First-principles data

Formula & Space group & Case & Theory & Volume [Å³ per atom] \\
\hline
Zr2PdPtGe2 & Pmc21 & - & GGA-PBEsol & 16.7 \\
TiPtS4 & P2/m & - & rev-vdW-DF2 & 18.9 \\
Rb2PbSe2O8 & R-3m & - & OFR2 & 16.1 \\
NdNi4Cu & Cmmm & +0.75% biaxial strain in the (001) plane & GGA-PBEsol & 13.6 \\